First-principles data

| Formula | Symmetry | Case | Functional | Remark | Result |
|---|---|---|---|---|---|
| La3Rh9B2Ge | P-3m1 | neutral B interstitial, 30-atom cell | DFT-PBEsol | - | density of states within about 0.4 eV of the Fermi level 0.363 states/eV per atom |
| Ca2TaPt3Ge4 | C222 | - | DFT-PBEsol | - | density of states within about 0.4 eV of the Fermi level 0.413 states/eV per atom |
| ordered Hf₀.₂Ti₀.₈S₀.₈Se₁.₂ | P3m1 | - | WC | - | density of states within about 0.4 eV of the Fermi level 0.351 states/eV per atom |
| B2 RhAl | Pm-3m | - | mBEEF | - | density of states within about 0.4 eV of the Fermi level 0.319 states/eV per atom |
| CoIrZn₆ | Pmm2 | neutral Zn vacancy (V_Zn) (site 2 of 4), 32-atom cell | v2-sregTM | - | density of states within about 0.4 eV of the Fermi level 0.434 states/eV per atom |
| Mn2CoAl | P4mm | Ni substituting for Co, 1 in 8 | DFT-r2SCAN | - | density of states within about 0.4 eV of the Fermi level 0.623 states/eV per atom; spin polarisation near the Fermi level -23.02 %; net spin moment of the cell 61.8 μB; largest spin moment on one atom 3.446 μB |
| ZrCu5Al7 | C2 | - | DFT-PBEsol | - | density of states within about 0.4 eV of the Fermi level 0.259 states/eV per atom |
| HfPt₂Si₂ | I4/mmm | neutral Si vacancy (V_Si), 25-atom cell | AM05 | - | density of states within about 0.4 eV of the Fermi level 0.498 states/eV per atom |
| In₃N₄Y | Pm-3m | - | DFT (LDA) | doubtful: the average over energy may be far from the value at the Fermi level itself, and can even change the other way | density of states within about 0.4 eV of the Fermi level 0.244 states/eV per atom |
| C15 Cr₂Nb | - | Ta at the Cr position (Ta_Cr), 1 in 16 | vdW-DF2 | - | density of states within about 0.4 eV of the Fermi level 1.163 states/eV per atom |
| Al₂NiO₄ spinel | - | - | PBEsol+SOC | - | density of states within about 0.4 eV of the Fermi level 0.431 states/eV per atom; largest spin moment on one atom 1.557 μB; largest orbital moment on one atom, in size 0.234 μB |
| AlCuTi | P-6m2 | - | r²SCAN+rVV10 | - | density of states within about 0.4 eV of the Fermi level 0.706 states/eV per atom |